Calculated properties

| formula | symmetry | system | method | remark | result | experiment |
|---|---|---|---|---|---|---|
| NiAg$_2$In$_3$ | No. 156 | - | MACE-MPA-0 (machine-learned potential) | - | E$_f$ 0.1 eV atom⁻¹ | - |
| BaSrRu2O6 | Imm2 | - | PBEsol+DMFT | - | largest long-lived d-shell local moment in the paramagnetic state 1.139 μ_B; maximum instantaneous local moment of a d shell 1.822 μ_B; quasiparticle mass enhancement 1/Z 2.377 | - |
| TeAsI | No. 12 | - | SCAN | doubtful: it includes the strain energy of another functional's geometry | E$_f$ -0.2 eV atom⁻¹ | - |
| KTlO | No. 12 | uniaxially strained by -1.2% along [010] | LDA | - | computed E$_{gap}$ 1.0 eV | - |
| GdSn3 | P4/mmm | -1.5% uniaxial strain along [110] | MS0 | - | density of states N(E) averaged over approximately E$_F$ ± 0.4 eV 0.503 states/eV per atom; highest spin moment of any atom 6.919 μ_B | - |
| Rb$_2$In$_2$PbSn | No. 99 | - | r²SCAN | doubtful | spectral reflectance at 589 nm 36.63 %; absorption index k at 589 nm 1.648 | - |
| Ca4As2HBr | R3m | R3m order with 30% unlike pairs | LDA | - | density of states N(E) averaged over approximately E$_F$ ± 0.4 eV 0.367 states/eV per atom | - |
| cubic Cu$_3$N | - | shear strain of +3.6% between the [001] and [110] directions | r²SCAN | - | E$_{strained}$ − E$_{unstrained}$ 1.112 meV per atom; shear stress τ 0.730 GPa | - |
| LaCuAl | No. 187 | at the lattice parameters of LaPdAl | optB88-vdW | - | density of states N(E) averaged over approximately E$_F$ ± 0.2 eV 1.148 states/eV per atom; Fermi-surface average of v$_F$ 2.730 10⁵ m/s | - |
| CoPt4Ni2Cu | P4mm | - | PBEsol+SOC | - | net magnetization 0.5 μB/atom | - |
| Ru$_3$Ir$_2$PdNi$_6$ | No. 25 | at the lattice parameters of Fe$_3$Ir$_2$PdNi$_6$ | PBEsol | - | density of states N(E) averaged over approximately E$_F$ ± 0.4 eV 1.473 states/eV per atom | - |
| SNF | No. 114 | - | GW (G₀W₀@r²SCAN) | - | computed smallest direct gap 6.235 eV; median optical transition energy 11.93 eV | - |
| LuNi$_2$ Laves phase | No. 227 | - | r²SCAN | - | volumetric mass density 11.25 g/cm^3; average nearest-neighbor distance ⟨d$_{NN}$⟩ 2.623 Å; cell length a 7.015 Å; average distance from the Lu site to its 16 nearest neighbors 2.940 Å | a = 7.083 Å (C15 Cu2Mg type) |
| Co$_5$AlCu | No. 107 | - | PBEsol | - | density of states N(E) averaged over approximately E$_F$ ± 0.2 eV 1.095 states/eV per atom; spin polarisation near the Fermi level -61.25 %; highest spin moment of any atom 1.685 μ_B | - |
| B2 CoAl | - | - | MS2 | - | density of states N(E) averaged over approximately E$_F$ ± 0.2 eV 0.371 states/eV per atom; Fermi-surface average of v$_F$ 2.830 10⁵ m/s | - |
| Ba$_2$Pd$_4$Sn$_3$Bi | No. 115 | - | HISS | - | computed E$_{gap}$ 0.0 eV | - |